At the DFT (LDA) level, Fr$_{2}$TiH$_{6}$ (francium titanium hydride) [P$\bar{3}$m1] (same cell size and shape as Fr$_{2}$HfH$_{6}$) shows a calculated smallest direct gap of 0.936 eV. According to hybrid DFT (HSE06), Y$_{3}$ScO$_{6}$ (yttrium scandium oxide) [R$\bar{3}$] ((10$\bar{1}$0) in-plane biaxial strain of +2.25%) has a volume of 14 Å³/atom. At the MACE-MPA-0 (machine-learned potential) level, Hf$_{4}$VMoN$_{4}$ (hafnium vanadium molybdenum nitride) [Cm] (remark: without LO-TO splitting) shows a highest zone-center phonon of 608 cm-1. At the LAK level, Ag$_{2}$MnSeO$_{6}$ [R3] (remark: doubtful) shows a hole mass (harmonic mean over directions) of 2.156 m_e. At the SevenNet-l3i5 (machine-learned potential) level, ZnAl$_{2}$SnO$_{6}$ (zinc aluminum tin oxide) [R3] (ordering with R3 symmetry, 77% of pairs unlike) shows an elastic Debye temperature of 592.3 K. According to MACE-MPA-0 (machine-learned potential), Sr$_{2}$In$_{6}$Si (strontium indium silicide) [P$\bar{3}$m1] (remark: without LO-TO splitting) has a highest zone-center phonon of 186 cm-1. At the DFT (PBEsol) level, MgErCu2 [Fm-3m] (remark: not the ground state) shows a calculated band gap of 0.0 eV. At the PBEsol+DMFT level, the Fe-Pt-Ni compound Fe$_{2}$PtNi$_{3}$ [R$\bar{3}$m] shows a largest lasting moment of a d shell in the paramagnet of 2.407 μB and a largest instantaneous moment of a d shell of 2.691 μB.